First-principles data

a-SiO2 slab with 4.1 surface OH per nm², tetrakis(dimethylamido)hafnium adsorbed on a full inhibitor layer of 1,2,4-triazole (bound by triazole + OH* → C2H2N3* + H2O; 3.4 per nm²), less one molecule per cell,, surface cell area 1.45 nm² | HSE06-D3(BJ)//r2SCAN+rVV10 (remark: not checked against measurements; one patch of a glass that a learned potential made; the slab has a lower form) | E_ads of the molecule (negative = bound): -1.06 eV
the reaction Ru(chd)(CO)2* → Ru(chd)(CO)* + CO* on Ru/Si-terminated CsCl-type RuSi(110), chd: 1,3-cyclohexadiene | rev-vdW-DF2 (remark: this method missed its lab check) | activation energy from the adsorbed reactant: 0.14 eV